Simulation summary

- tetragonal YOCl (space group P4/nmm), +1.12% shear strain between [001] and [100]: LDA lowest optical phonon frequency at Γ (imaginary shown as negative) 108.7 cm⁻¹, orientationally averaged electronic relative permittivity ε_r,∞ 4.503, long-wavelength refractive index n_∞ averaged over polarisation directions 2.122
- zinc-blende GaN (space group F-43m), +1% biaxial strain in the (110) plane: r2SCAN+D4 directionally averaged hole effective mass (harmonic mean) 0.377 m_0, energy relative to the unstrained structure 2.940 meV/atom, mean in-plane stress (negative in compression) 4.253 GPa [experimental value: unstrained GaN (phase not stated): hole mass 0.6 m_e (4 K)]